Calculated properties

Calculations on the point defect Si_Ge in SrPt4Ge12 (Im-3, no. 204) (1 in 24) with DFT (r2SCAN) yield a substitution energy E_sub of -0.05 eV.

With DFT (PBEsol), we obtain for Ga substituting for In in HfPdIn2 (P4/mmm) (1 in 16) a substitution energy E_sub of -0.16 eV.

Calculations on P substituting for Te (site 2 of 2) in Pt2SSe2Te (Pm) (1 in 4) with HSE06+D3(BJ) yield a substitution energy E_sub of 0.30 eV.

With DFT (r2SCAN), we obtain for the point defect Cu_Ga in zinc-blende gallium nitride (F-43m, no. 216) (1 in 16) a substitution energy E_sub of 4.29 eV.

Calculations on Sb substituting for As (site 3 of 6) in InGa7P2As6 (Cm) (1 in 12) with OFR2 (remark: doubtful: it includes the strain energy of another functional's geometry) yield a substitution energy E_sub of 0.55 eV.

With r2SCAN+rVV10, we obtain for the point defect Ru_Rh in KRhTe2 (P-3m1, no. 164) (1 in 9) (remark: doubtful: it includes the strain energy of another functional's geometry) a substitution energy E_sub of 1.18 eV.

Calculations on the point defect Zr_Al (6-fold site) in Pt2Al3 (P-3m1, no. 164) (1 in 18) with optB88-vdW (remark: doubtful: it includes the strain energy of another functional's geometry) yield a substitution energy E_sub of 1.10 eV.

Calculations on S substituting for Te (site 3 of 5) in Sb4SeTe5 (Cm) (1 in 15) with PET-OMAD-S+D3(BJ) (machine-learned potential) yield a substitution energy E_sub of -0.23 eV.

With MACE-MPA-0 (machine-learned potential), we obtain for the point defect Sb_As (site 4 of 4) in InGa6As7 (Imm2, no. 44) (1 in 14) a substitution energy E_sub of 0.51 eV.

With PBEsol+D3(BJ), we obtain for the point defect Te_Sb in Al3PAsSb (P3m1, no. 156) (under +2.4% of biaxial strain in the (0001) plane (on the ordered crystal's own axes), 1 in 4) (remark: doubtful: it includes the strain energy of another functional's geometry) a substitution energy E_sub of -0.07 eV.

With MACE-MPA-0 (machine-learned potential), we obtain for the point defect Bi_Sn (next to 1 Ge and 3 Sn) in Sn5Ge7 (P3, no. 143) (1 in 15) a substitution energy E_sub of 0.41 eV.

Calculations on Ta-site vanadium in TaWGe (P31m, no. 157) (1 in 9) with GAM (remark: doubtful: it includes the strain energy of another functional's geometry) yield a substitution energy E_sub of 0.68 eV.

With hybrid DFT (HSE06), we obtain for the point defect Sn_Pt in L12 Fe3Pt (1 in 8) (remark: doubtful: the cells may be in different spin or electronic states, so their differences needn't come from the stated change) a substitution energy E_sub of 1.15 eV.

Calculations on the point defect Mn_Zr in c-zirconium(IV) nitride (1 in 12) with hybrid DFT (HSE06) (remark: doubtful: it includes the strain energy of another functional's geometry) yield a substitution energy E_sub of 5.52 eV.

With r2SCAN+SOC, we obtain for the point defect Hf_Ta (site 3 of 3) in ZrTa5Al2C4 (P-3m1, no. 164) (1 in 20) (remark: doubtful: it includes the strain energy of another functional's geometry) a substitution energy E_sub of -0.81 eV.

With DFT (PBEsol), we obtain for Hg substituting for Al (3-fold site) in NiAl3 (Pnma) (1 in 24) a substitution energy E_sub of 0.95 eV.

With hybrid DFT (HSE06), we obtain for Cu substituting for In (4-fold site) in Pt3In7 (Im-3m) (1 in 28) (remark: doubtful) a substitution energy E_sub of 1.23 eV.

With DFT (PBEsol), we obtain for the point defect S_C (site 2 of 3) in Zr4Ta2C5 (C2/m, no. 12) (1 in 15) a substitution energy E_sub of -0.33 eV.

Calculations on the point defect Mn_Cu in rhombohedral perovskite LaCuO3 (1 in 8) with DFT (PBEsol) (remark: doubtful) yield a substitution energy E_sub of -3.94 eV.

With PET-OMat-S (machine-learned potential), we obtain for the point defect Bi_Sn in Pb2SnSe2Te (P3m1, no. 156) (1 in 4) a substitution energy E_sub of 0.48 eV.

With r2SCAN+D3(BJ)-ATM+SOC, we obtain for Lu substituting for Pd in PdSe2 (Pa-3) (1 in 8) (remark: doubtful: it includes the strain energy of another functional's geometry) a substitution energy E_sub of -2.69 eV.

Calculations on Nb substituting for Ta in Ba3Ta4O12 (Im-3m) (1 in 8) with OFR2 (remark: doubtful: it includes the strain energy of another functional's geometry) yield a substitution energy E_sub of 0.23 eV.

With hybrid DFT (HSE06), we obtain for the point defect Nb_Ca in CaHf3N4 (P63/mmc, no. 194) (1 in 6) a substitution energy E_sub of 1.59 eV.

Calculations on the point defect Sn_As (6-fold site) in BaAs2O6 (C2/c, no. 15) (1 in 8) with DFT (r2SCAN) yield a substitution energy E_sub of 0.84 eV.

Calculations on the point defect In_Cd in Rb2SrCdAs2 (P-4m2, no. 115) (1 in 4) with DFT (PBEsol) yield a substitution energy E_sub of 0.29 eV.

Calculations on the point defect Ir_Pt in PtNiCu2Al6 (Cm, no. 8) (1 in 4) with SCAN+rVV10 (remark: doubtful: it includes the strain energy of another functional's geometry) yield a substitution energy E_sub of 0.30 eV.

With DFT (r2SCAN), we obtain for the point defect Cd_Al in Mg2AgAlTe4 (I-42m, no. 121) (1 in 5) a substitution energy E_sub of 1.27 eV.

With DFT (r2SCAN), we obtain for the point defect C_B in Ga2BAs2Sb (Cm, no. 8) (1 in 5) a substitution energy E_sub of 2.85 eV.

Calculations on Cl substituting for N (next to 3 Hf and 3 Zr) in Hf3Zr5N8 (R-3m) (1 in 16) with N12 yield a substitution energy E_sub of 4.33 eV.

Calculations on Ag substituting for Pd (next to 4 Al and 8 Pd) in TaPd6Al (P4/mmm) (1 in 24) with r2SCAN+SOC yield a substitution energy E_sub of 0.92 eV.

With DFT (LDA), we obtain for Sn substituting for Sb (6-fold site) in InSb-IV (Cmcm) (1 in 12) (remark: doubtful: it includes the strain energy of another functional's geometry) a substitution energy E_sub of 0.31 eV.

Calculations on Pd substituting for Pt in YPt2B (P3212) (1 in 18) with DFT (r2SCAN) yield a substitution energy E_sub of 0.57 eV.